Simulation summary

formula  symmetry  system  theory  strain energy Es [meV/atom]  mean in-plane stress σ∥ (positive = tensile) [GPa]
GeSi2O6  No. 21  +0.5% biaxial strain parallel to (001)  LDA  0.184  0.564